DFT results

Formula & Space group & Case & Functional & Remark & Result & experiment \\
\hline
indium gallium aluminum arsenide InGaAlAs$_{3}$ & P3m1, no. 156 & neutral aluminum vacancy defect, 24-atom supercell, elemental reference states & PET-MAD-S 1.6 (machine-learned potential) & - & formation energy 4.10 eV & - \\
Sb2S3 & R-3m & sheet, 2 layers & PBE+D3(BJ) & - & calculated energy band gap 0.49 eV & bulk Sb2S3 (orthorhombic): band gap 1.7 eV (0 K, approximate) \\
Ga$_{2}$BP$_{3}$ & Cc, no. 9 & neutral phosphorus vacancy defect (site 3 of 3), 36-atom supercell & DFT (LDA) & - & largest displacement of a host atom 0.525 Å & - \\
wurtzite InAs & P63mc & (10-10) surface, 15.1 Å film & DFT (LDA) & doubtful: it includes the strain energy of another functional's geometry & E$_{surf}$ 0.54 J/m² & InAs (F-43m): surface energy 0.43 J/m² (single crystal, (110) face, indentation) \\
Mg$_{3}$STe$_{2}$ (11$\bar{2}$0) & P3m1, no. 156 & 8.7 Å thick layer & DFT-PBEsol & - & E$_{surf}$ 0.34 J/m² & - \\
SiC3 & R3m & neutral C vacancy (next to 3 C and 1 Si), under -0.75% of biaxial strain in the (0001) plane ({111} on the underlying cubic axes), 28-atom cell, Si-rich & TPSS & doubtful: it includes the strain energy of another functional's geometry & formation energy 3.00 eV & - \\
Y3Ni2PdAl3 & P-6 & - & DFT-PBEsol & - & volume per atom 18.2 A^3/atom & - \\
rock-salt InP & Fm$\bar{3}$m, no. 225 & - & DFT-PBEsol & - & a 5.456 Å & - \\
Be$_{4}$MnRu intermetallic & P6$_{3}$mc, no. 186 & neutral beryllium-on-ruthenium antisite, 36-atom supercell & DFT-PBE & - & electronic DOS in a window of about ±0.4 eV centered on the Fermi energy 0.415 states/eV per atom; spin polarization ratio near the Fermi energy 17.01 %; cell spin magnetic moment 16.91 Bohr magnetons; largest local spin magnetic moment μ$_{spin}$ 2.718 Bohr magnetons & - \\
ordered W$_{0.5}$Mo$_{0.5}$O$_{3}$ & Pmn2$_{1}$, no. 31 & - & rev-vdW-DF2 & - & m$_{e}$* 0.77 m_e & - \\
TaW3Mo2 & Cm & - & PET-MAD-S 1.6 (machine-learned potential) & - & incompressibility 206 GPa & - \\
ordered MoSe$_{1.25}$S$_{0.75}$ & Cm, no. 8 & two-dimensional (2D) nanosheet, 2 ML & rev-vdW-DF2 & - & energy of cleavage 0.36 J/m² & - \\
Ga2AlP2Sb & P3m1 & - & PET-OMat-S (machine-learned potential) & - & incompressibility 62 GPa & - \\
cristobalite-type BPO$_{4}$ & - & neutral boron vacancy defect, 30-atom supercell, elemental reference states & SCAN & doubtful: it includes the strain energy of another functional's geometry & formation energy 11.83 eV & - \\
ordered ZrPtSi$_{1.5}$Ge$_{0.5}$ & Pmm2, no. 25 & - & MACE-MPA-0 (machine-learned potential) & - & Debye temperature derived from elastic moduli 328.6 K & - \\
WPtS$_{3}$Te & P3m1, no. 156 & iron-on-tungsten substitution, 1-in-4 replacement & rev-vdW-DF2 & - & a 3.389 Å; c-axis length 12.16 Å; mean dopant–neighbour distance over the 6 closest atoms 2.514 Å; change in cell volume per atom -1.266 % & - \\
HfSn$_{2}$S$_{5}$Se & P3m1, no. 156 & - & r2SCAN+rVV10 & - & calculated maximum bandgap in the neighbourhood of the Fermi energy 0.932 eV; calculated energy separation between the highest filled and lowest empty states 0.932 eV & - \\
hexagonal CdTe (11$\bar{2}$0) & - & 11.7 Å thick layer & PET-OMat-S (machine-learned potential) & - & E$_{surf}$ 0.16 J/m² & - \\
ordered In$_{0.5}$Al$_{0.5}$P$_{0.25}$As$_{0.75}$ & R3m, no. 160 & neutral phosphorus-on-aluminum antisite (next to 1 As and 3 P), 32-atom supercell, elemental reference states & revPBE & doubtful: it includes the strain energy of another functional's geometry & formation energy 2.49 eV & - \\
Sb$_{2}$Se$_{3}$ & - & two-dimensional (2D) nanosheet & SCAN & - & electron affinity (EA) 4.43 eV & - \\
manganese cobalt arsenide MnCoAs & P$\bar{6}$2m, no. 189 & - & DFT-PBE & - & total magnetic moment per atom 1.05 μB per atom & - \\
TiTaGe2Si2 & F222 & (110) surface, 4.2 Å film & DFT-r2SCAN & - & electronic DOS in a window of about ±0.2 eV centered on the Fermi energy 0.399 states/eV per atom & - \\
WC-type ZrTe & - & titanium-on-zirconium substitution, 25% Ti-doped & DFT-r2SCAN & - & electronic DOS in a window of about ±0.4 eV centered on the Fermi energy 0.310 states/eV per atom & - \\
PbSrNb2O6 & Cmmm & P substituting for O (2-fold site), 1 in 18 & r2SCAN+rVV10 & doubtful: it includes the strain energy of another functional's geometry & substitution energy 4.15 eV & - \\